Calculated properties

At the PET-OMat-S (machine-learned potential) level, Fe on the Ir site (Fe_Ir) in BaIr2In9 [P6/mmm] (1 of 4 replaced) shows a substitution energy of 0.91 eV.
At the PET-OMAD-S (machine-learned potential) level, Zn on the In site (Zn_In) in CuAu-ordered CuInS2 (1 of 8 replaced) shows a substitution energy of -0.24 eV.
At the HSE06 level, As on the Zn site (As_Zn) (site 1 of 8) in ZnS [P3m1] (1 of 24 replaced) (remark: doubtful: it includes the strain energy of another functional's geometry) shows a substitution energy of 4.47 eV.
According to r2SCAN, Pd substituting for Si in ZrSiO4 [I41/amd] (1 in 6) (remark: doubtful: two programs disagree under PBEsol) has a substitution energy of 11.15 eV.
At the r²SCAN+D3(BJ)-ATM level, Pd on the Cu site (Pd_Cu) in YCuOSe [P4/nmm] (1 of 8 replaced) shows a substitution energy of 0.56 eV.
According to LDA, In substituting for Sn in SnGeSi4 [P-3m1] (1 in 6) (remark: doubtful: it includes the strain energy of another functional's geometry) has a substitution energy of 0.27 eV.
According to HSE06, O substituting for Cl (site 1 of 2) in Rb2VF2Cl4 [C2/m] (1 in 16) has a substitution energy of -0.01 eV.
According to PET-OMat-S (machine-learned potential), Hg on the Zn site (Hg_Zn) in ordered Mg0.75Zn0.25Pt [C2/m] (1 of 4 replaced) has a substitution energy of 1.27 eV.
According to PET-OMat-S (machine-learned potential), Li on the Pd site (Li_Pd) (site 2 of 3) in La2Pd4AgSi3 [P-4m2] (1 of 16 replaced) has a substitution energy of 1.04 eV.
At the PET-OMat-S (machine-learned potential) level, Mg on the Zn site (Mg_Zn) (5-fold site) in Ca3Cu3Zn8 [C2/m] (1 of 16 replaced) shows a substitution energy of 0.33 eV.
At the MS1 level, B on the Si site (B_Si) in ordered Si0.5Ge0.25Sn0.25 [Fmm2] (1 of 16 replaced) (remark: doubtful: it includes the strain energy of another functional's geometry) shows a substitution energy of 0.92 eV.
At the MACE-MPA-0 (machine-learned potential) level, S on the As site (S_As) (site 1 of 2) in Ga3NPAs [Cm] (1 of 6 replaced) shows a substitution energy of -0.69 eV.
According to HSE06, Te substituting for Se in NiSeO4 [Cmcm] (1 in 6) (remark: doubtful: it includes the strain energy of another functional's geometry) has a substitution energy of -0.11 eV.
At the r2SCAN level, Sr substituting for K in K2ScRuO6 [Fm-3m] (1 in 8) (remark: doubtful) shows a substitution energy of -4.22 eV.
According to BEEF-vdW, Ni substituting for Pd in Hf2FePdCu2Al2 [Pmm2] (1 in 4) (remark: doubtful: it includes the strain energy of another functional's geometry) has a substitution energy of 0.29 eV.
At the optB88-vdW level, Ni substituting for Sn in D019 Ti3Sn [P63/mmc] (1 in 6) shows a substitution energy of 1.12 eV.
According to rVV10, P on the Se site (P_Se) (site 1 of 2) in ordered MoSe0.5Te1.5 [P1] (1 of 4 replaced) has a substitution energy of 0.90 eV.
According to HSE06, W on the Hf site (W_Hf) in Hf2Si [I4/mcm] (1 of 16 replaced) has a substitution energy of 1.10 eV.
According to AM05, Fe on the Si site (Fe_Si) in HfPtSi [Pnma] (1 of 8 replaced) (remark: doubtful: it includes the strain energy of another functional's geometry) has a substitution energy of 2.60 eV.
According to LDA, Cd substituting for Tl in K2TlInO4 [P2/m] (1 in 6) (remark: doubtful: it includes the strain energy of another functional's geometry) has a substitution energy of 0.72 eV.
At the r²SCAN+rVV10 level, Bi on the Se site (Bi_Se) in a sheet of ScSbSeTe2 (1 of 4 replaced) shows a substitution energy of 2.80 eV.
According to PET-OMat-S (machine-learned potential), Au on the Sc site (Au_Sc) in CrB-type ScSi (1 of 14 replaced) has a substitution energy of 2.12 eV.
At the PBEsol+D3 level, Ge on the P site (Ge_P) (site 3 of 4) in InAl6P4As3 [R3m] (1 of 12 replaced) (remark: doubtful: it includes the strain energy of another functional's geometry) shows a substitution energy of 1.89 eV.
At the PBEsol level, Zn on the Fe site (Zn_Fe) (next to 8 Fe) in D03 Fe3Al (1 of 24 replaced) shows a substitution energy of 0.43 eV.
According to HSE06, Pb on the Si site (Pb_Si) in CsCl-type FeSi (1 of 16 replaced) has a substitution energy of 5.89 eV.
According to r²SCAN+rVV10, W on the Nb site (W_Nb) in HfNbMn2 [P4/mmm] (1 of 8 replaced) (remark: doubtful: it includes the strain energy of another functional's geometry) has a substitution energy of 0.12 eV.
At the SOGGA level, Se on the As site (Se_As) (next to 1 Al and 3 Ga) in InGaAlAs3 [P3m1] (1 of 12 replaced) shows a substitution energy of 0.14 eV.
According to AM05, Zr on the W site (Zr_W) in VW2CN2 [P-6m2] (1 of 8 replaced) (remark: doubtful: it includes the strain energy of another functional's geometry) has a substitution energy of -1.20 eV.
According to PET-OMAD-S (machine-learned potential), Sr on the vanadium site (Sr_V) in D022 VAl3 [I4/mmm] (1 of 9 replaced) has a substitution energy of 3.20 eV.
According to r2SCAN, Zr on the Hf site (Zr_Hf) in ScHf2Pt9 [P4/mmm] (1 of 8 replaced) has a substitution energy of 0.14 eV.
At the HSE06 level, Co substituting for Fe in FeGe2 [I4/mcm] (1 in 8) (remark: doubtful) shows a substitution energy of -0.35 eV.
According to PBEsol, Bi on the Sb site (Bi_Sb) in LaRhNiSnSb [Cmme] (1 of 6 replaced) has a substitution energy of 0.95 eV.